Calculated properties

[r2SCAN+rVV10] zirconium niobium telluride (Zr₂NbTe₂) in I4/mmm: energy of formation = -0.76 eV/atom
[r2SCAN] Ti2ZnN in Cmcm: shear modulus = 111 GPa, Young's modulus = 273 GPa
[r2SCAN] ordered CoRuGa₀.₅Al₁.₅ in P4/nmm: volume = 12.4 Å³/atom
[r2SCAN] AgSbO3 in C2/m: density = 6.52 g/cm³, energy above competing phases = 14 meV/atom, cohesive energy = 3.93 eV/atom
[r2SCAN] Ga₈In₉Cu₁₈GdO₃₆ in P3̄m1: shear modulus = 44 GPa, Young's modulus = 120 GPa
[r2SCAN] (100) Zn₂Ge₃Ta₂O₁₃ surface in P1̄: surface energy = 1.10 J/m2
[r2SCAN] Pt₄Ni₂₈Ge₃₀BAs in P1: net moment = 0.00 μB/atom
[r2SCAN+rVV10] potassium scandium telluride (K₂ScTe₂) in P3̄m1: net moment = 0.00 μB/atom
[BEEF-vdW] Y5Th3O13 in R-3: density = 6.80 g/cm³, energy above competing phases = 88 meV/atom, states at Fermi level = 0.23 per eV per atom
[r2SCAN+rVV10] tin niobium sulfide (SnNb₂S₄) in R3̄m: shear modulus = 30 GPa, Young's modulus = 77 GPa
[r2SCAN+rVV10] (001) Ba₄P₂S surface in Pnma: surface energy = 0.47 J/m2
[r2SCAN, from the Fermi surface] Ti-Fe-Co compound Ti₂FeCo₅ in P4/mmm: mean plasma frequency = 3.88 eV
[r2SCAN+rVV10] strontium zirconium antimonide (SrZrSb) in I4/mmm (remark: the magnetic order is undecided): net moment = 0.07 μB/atom
[r2SCAN] Pd-Zn compound Pd₃Zn₂₃ in Pm: volume = 14.0 Å³/atom
[r2SCAN+rVV10] rock-salt ThN in Fm-3m, (100) surface: work function = 2.54 eV; vs experiment: ThN (Fm-3m): work function 3.1 eV
[r2SCAN] Zr in Cmcm: bulk modulus = 93 GPa; vs experiment: Zr (P63/mmc): bulk modulus 94.5 GPa (adiabatic, ultrasonics)